MnPdO4 [P21212]
functional: HSE06
redshift of the HSE06 gap Eg upon FM alignment of the moments: 0.31 eV
HSE06 band gap in the ferromagnetic state: 1.56 eV